{"compound": "MgZrPd2Sb2", "space_group": "I-42d", "method": "DFT (r2SCAN)", "CBM effective mass [m0]": 0.75}
{"compound": "SbO2F", "space_group": "C2/c", "method": "DFT (r2SCAN)", "CBM effective mass [m0]": 0.53}
{"compound": "RbH4Cl", "space_group": "No. 59", "method": "DFT (r2SCAN)", "CBM effective mass [m0]": 0.84}
{"compound": "HgK3Rb3F8", "space_group": "No. 166", "method": "DFT (r2SCAN)", "CBM effective mass [m0]": 0.93}
{"compound": "C3H7O2N", "space_group": "No. 2", "method": "r²SCAN+rVV10", "CBM effective mass [m0]": 3.40}
{"compound": "Cr2AgRb3O8", "space_group": "No. 164", "method": "DFT (r2SCAN)", "CBM effective mass [m0]": 9.60}
{"compound": "CrHPO3·2H2O", "space_group": "No. 19", "method": "r²SCAN+U", "CBM effective mass [m0]": 7.30}
{"compound": "Li2Cr2TiS6", "space_group": "C2/m", "method": "DFT (r2SCAN)", "CBM effective mass [m0]": 3.20}
{"compound": "MoCsH2Cl8", "space_group": "No. 2", "method": "r²SCAN+U+rVV10", "CBM effective mass [m0]": 5.40}
{"compound": "KTeOF3", "space_group": "P42/n", "method": "DFT (r2SCAN)", "CBM effective mass [m0]": 1.30}
{"compound": "Na14Mg2O9", "space_group": "P-3", "method": "DFT (r2SCAN)", "CBM effective mass [m0]": 0.39}
{"compound": "PbMgF6", "space_group": "R-3", "method": "DFT (r2SCAN)", "CBM effective mass [m0]": 0.88}